Computed values

r2SCAN gives rhombohedral ordered Ge2.5Si0.5N4 (space group R-3m, rhombohedral) (-3.6% uniaxial deformation along [1-100]) a uniaxial stress (+ tensile, − compressive) of -18.41 GPa. PBEsol gives CuGaSe2 (space group P4/mmm) (+3% uniaxial strain along [001], other dimensions held) (remark: doubtful) a uniaxial stress (+ tensile, − compressive) of 4.451 GPa. PBE predicts that cubic CaRh2O4 (space group Fd-3m, cubic) (uniaxial [111] strain of +4.5%, laterally clamped) has a uniaxial stress (+ tensile, − compressive) of 9.777 GPa. PBEsol gives tetragonal RuNiCuAl (space group P4mm, tetragonal) (+2% uniaxial deformation along [001]) (remark: doubtful) a uniaxial stress (+ tensile, − compressive) of 2.295 GPa.